Calculated properties

| Crystal | Symmetry | Method | Result |
|---|---|---|---|
| Ta2NbAlB8 | #191 | r2SCAN | smallest boron–boron separation d_min 1.76 Å; Al–B nearest-neighbor distance 2.39 Å; Ta–B nearest-neighbor distance 2.40 Å; Nb–B nearest-neighbor distance 2.44 Å |
| Ti2Ni9Ir | C2/m | r2SCAN | smallest nickel–nickel separation d_min 2.46 Å; Ti–Ni nearest-neighbor distance 2.50 Å; Ni–Ir nearest-neighbor distance 2.53 Å |
| CaCu3 | #166 | r2SCAN | smallest copper–copper separation d_min 2.48 Å; Ca–Cu nearest-neighbor distance 2.97 Å |
| RbTlGe2Br6 | #15 | r2SCAN+rVV10 | Ge–Br nearest-neighbor distance 2.47 Å; Tl–Br nearest-neighbor distance 3.25 Å; Rb–Br nearest-neighbor distance 3.39 Å |
| Hf6In2Al | #189 | r2SCAN | Hf–Al nearest-neighbor distance 2.76 Å; Hf–In nearest-neighbor distance 2.99 Å |
| NbSb2 | #12 | r2SCAN | smallest antimony–antimony separation d_min 2.81 Å; Nb–Sb nearest-neighbor distance 2.85 Å |
| Ca8CuAg2 | #8 | r2SCAN | Ca–Ag nearest-neighbor distance 3.01 Å; Ca–Cu nearest-neighbor distance 3.06 Å |
| KNiPaO4 | #74 | r2SCAN+U | Ni–O nearest-neighbor distance 2.09 Å; Pa–O nearest-neighbor distance 2.09 Å; K–O nearest-neighbor distance 2.40 Å |
| Sm2TmIn3Te6 | #12 | r2SCAN+rVV10 | Tm–Te nearest-neighbor distance 3.05 Å; Sm–Te nearest-neighbor distance 3.13 Å; In–Te nearest-neighbor distance 3.35 Å |
| Cu6AmO8Cl | Fm-3m | r2SCAN | Cu–O nearest-neighbor distance 1.92 Å; Am–O nearest-neighbor distance 2.31 Å; Cu–Cl nearest-neighbor distance 3.27 Å |
| C5H4N2O5Sr | #14 | r2SCAN+rVV10 | Sr–O nearest-neighbor distance 2.51 Å |
| SrAg2SnSe2S2 | #5 | r2SCAN+rVV10 | Sn–S nearest-neighbor distance 2.40 Å; Ag–S nearest-neighbor distance 2.53 Å; Sn–Se nearest-neighbor distance 2.53 Å; Ag–Se nearest-neighbor distance 2.55 Å; Sr–S nearest-neighbor distance 3.20 Å |
| Li4HoSc3Se8 | #166 | r2SCAN | Sc–Se nearest-neighbor distance 2.72 Å; Li–Se nearest-neighbor distance 2.74 Å; Ho–Se nearest-neighbor distance 2.80 Å |
| Pu2TeF4 | #166 | r2SCAN+U | Pu–F nearest-neighbor distance 2.37 Å; Pu–Te nearest-neighbor distance 3.31 Å |
| Zr6CoSb2 | #189 | r2SCAN | Zr–Co nearest-neighbor distance 2.60 Å; Zr–Sb nearest-neighbor distance 2.99 Å |
| MgCo2Si | P4/mmm | r2SCAN | Co–Si nearest-neighbor distance 2.35 Å; Mg–Co nearest-neighbor distance 2.63 Å |
| NaInAl2Br8 | #164 | r2SCAN+rVV10 | Al–Br nearest-neighbor distance 2.27 Å; Na–Br nearest-neighbor distance 2.93 Å; In–Br nearest-neighbor distance 3.36 Å |
| CsHS2O6F2 | #15 | r2SCAN | H–O nearest-neighbor distance 1.20 Å; S–O nearest-neighbor distance 1.43 Å; S–F nearest-neighbor distance 1.59 Å; Cs–O nearest-neighbor distance 3.13 Å |
| Bi5Se5S2 | C2/m | r2SCAN+rVV10 | Bi–S nearest-neighbor distance 2.74 Å; Bi–Se nearest-neighbor distance 2.83 Å |
| RaThBi2 | #166 | r2SCAN+rVV10 | Th–Bi nearest-neighbor distance 3.27 Å; Ra–Bi nearest-neighbor distance 3.64 Å |
| CaScSn | #129 | r2SCAN | Sc–Sn nearest-neighbor distance 3.01 Å; Ca–Sn nearest-neighbor distance 3.29 Å |
| YbInI4 | #10 | r2SCAN+rVV10 | Yb–I nearest-neighbor distance 3.05 Å; In–I nearest-neighbor distance 3.20 Å |
| Sr3BiAlO6 | #14 | r2SCAN | Al–O nearest-neighbor distance 1.86 Å; Bi–O nearest-neighbor distance 2.08 Å; Sr–O nearest-neighbor distance 2.41 Å |
| Y8C5 | #12 | r2SCAN | Y–C nearest-neighbor distance 2.37 Å |